hybrid DFT (HSE06) run on AgGaSeS (Cc) finished: ΔE_f = -0.61 eV per atom
r2SCANh run on OsSbTe (P21/c) finished: ΔE_f = -0.19 eV per atom
hybrid DFT (HSE06) run on Bi2O2(SO3) (P1), spin-restricted finished: ΔE_f = -1.20 eV per atom
HSE06+D3 run on In2SnTe (I-42d) finished: ΔE_f = -0.13 eV per atom
DFT (r2SCAN) run on YPtGa3 (I4mm) finished: ΔE_f = -0.83 eV per atom
r2SCAN+rVV10 run on Hf3Sb (I-4) finished: ΔE_f = -0.46 eV per atom
DFT (r2SCAN) run on Zr15Fe16Co16 (Imm2), spin-restricted finished: ΔE_f = 0.09 eV per atom
DFT (r2SCAN) run on Zr2TcAl3 (P63/mmc) finished: ΔE_f = -0.61 eV per atom
hybrid DFT (HSE06) run on silver arsenate (P-43n) finished: ΔE_f = -0.68 eV per atom; vs experiment: formation enthalpy = -634.29 kJ/mol (298.15 K)
DFT (r2SCAN) run on MoBe12 (I4/mmm) finished: ΔE_f = -0.13 eV per atom
r2SCANh run on Ba16HfSn7O32 (C2/m) finished: ΔE_f = -2.72 eV per atom
DFT (r2SCAN) run on Cr (Im-3m), no spin finished: ΔE_f = 0.26 eV per atom
DFT (r2SCAN) run on ZnGaPS (R3m) finished: ΔE_f = -0.73 eV per atom
r2SCAN+rVV10 run on ZrPd3In2 (P-3m1) finished: ΔE_f = -0.69 eV per atom
DFT (r2SCAN) run on RbAg4In8 (I4/mmm) finished: ΔE_f = -0.08 eV per atom
r2SCAN+rVV10 run on SrSn2 (P-3m1) finished: ΔE_f = -0.62 eV per atom
r2SCAN+U run on Sr12HgCo5Si12O42 (P1) finished: ΔE_f = -2.99 eV per atom
DFT (r2SCAN) run on ZrVC2 (R-3m) finished: ΔE_f = -0.66 eV per atom
HSE06+D3 run on RuGe (P213) finished: ΔE_f = -0.55 eV per atom
DFT (r2SCAN) run on CuIn7Ga8Al16O48 (C2) finished: ΔE_f = -2.48 eV per atom
DFT (r2SCAN) run on KBaIr (P-3m1) finished: ΔE_f = -0.20 eV per atom
DFT (r2SCAN) run on MgCu2-type PrNi2 finished: ΔE_f = -0.22 eV per atom
DFT (r2SCAN) run on ScZrCN (R3m) finished: ΔE_f = -1.48 eV per atom
DFT (r2SCAN) run on Sr3Pd2Bi3 (Cmcm) finished: ΔE_f = -0.87 eV per atom